| compound | symmetry | functional | volume [Å³ per atom] |
|---|---|---|---|
| Hf2Ti2O | P-3m1 | r²SCAN-L | 16.4 |